HSE gives a CaRbF₃(100) slab in P4/mbm (12.5 Å film) a mean nearest-neighbour distance of 2.335 Å, a height difference between the highest and lowest nuclei in the film of 11.53 Å and a shortest interatomic contact of 2.138 Å.
r²SCAN predicts that an Al₂Ir(101̄0) slab in P6̄2m (12.3 Å film) has a mean nearest-neighbour distance of 2.523 Å, a height difference between the highest and lowest nuclei in the film of 10.70 Å and a shortest interatomic contact of 2.448 Å.
GGA-PBEsol predicts that a thin film exposing the (112̄0) face of BiSrO₃ (about 12 Å thick (on the ordered crystal's own axes), with S for the outermost O) has a mean nearest-neighbour distance of 2.222 Å, a height difference Δz between the highest and lowest atoms of 12.39 Å and a nearest-neighbour distance from a substitution site to the rest of the slab of 2.423 Å.
GGA-PBEsol gives a Co₃Rh(0001) slab in P6₃/mmc (8.1 Å film) a mean nearest-neighbour distance of 2.429 Å, a height difference between the highest and lowest nuclei in the film of 6.123 Å and a shortest interatomic contact of 2.405 Å.
r²SCAN gives the (001) surface of B20 NiSi in P213 (6.7 Å film) a mean nearest-neighbour distance of 2.299 Å, a height difference between the highest and lowest nuclei in the film of 5.294 Å and a shortest interatomic contact of 2.268 Å.
r²SCAN predicts that an AlPdSr₂(112̄0) slab in R3m (4.4 Å film) has a mean nearest-neighbour distance of 2.723 Å, a height difference between the highest and lowest nuclei in the film of 2.743 Å and a shortest interatomic contact of 2.413 Å.
r²SCAN predicts that an AgSrGe₃(100) slab in I4mm (6.8 Å film) has a mean nearest-neighbour distance of 2.771 Å, a height difference between the highest and lowest nuclei in the film of 4.627 Å and a shortest interatomic contact of 2.601 Å.
r²SCAN predicts that a CrYLaN₄(100) slab in P2₁/m (10.5 Å film) has a mean nearest-neighbour distance of 1.906 Å, a height difference between the highest and lowest nuclei in the film of 9.909 Å and a shortest interatomic contact of 1.698 Å.
HSE gives a ZrCa₂O₄(100) slab in Pbam (14.2 Å film) a mean nearest-neighbour distance of 2.138 Å, a height difference between the highest and lowest nuclei in the film of 13.66 Å and a shortest interatomic contact of 1.951 Å.
r²SCAN predicts that a Ni₃Sr₂(101̄0) slab in P3̄m1 (3.5 Å film) has a mean nearest-neighbour distance of 2.476 Å, a height difference between the highest and lowest nuclei in the film of 2.185 Å and a shortest interatomic contact of 2.259 Å.
r²SCAN gives an AlIn₂(010) slab in Fddd (9.7 Å film) a mean nearest-neighbour distance of 2.888 Å, a height difference between the highest and lowest nuclei in the film of 7.872 Å and a shortest interatomic contact of 2.708 Å.
r²SCAN predicts that the (110) surface of TaCoCuAl in P4mm (6.0 Å film) has a mean nearest-neighbour distance of 2.433 Å, a height difference between the highest and lowest nuclei in the film of 4.357 Å and a shortest interatomic contact of 2.338 Å.